hybrid DFT (HSE06) predicts that a substitutional Co impurity at the Mg site in MgO (Fm-3m) (charge -1, spin 1, about Oh symmetry, nucleus: Mg with 6 O at 2.01 to 2.11 Å, 4.22 Å from the atom with the most spin, mean of 6 alike) has a magnesium-25 quadrupole coupling constant eQV_zz/h of -4.42 MHz, an EFG asymmetry parameter η of 0.00, a Voronoi spin population of the atom of 0.003 electrons, a s contribution to the site's PAW-sphere spin magnetisation of 0.001 electrons and an atomic p spin population ρ<sub>p</sub> (PAW sphere) of 0.001 electrons.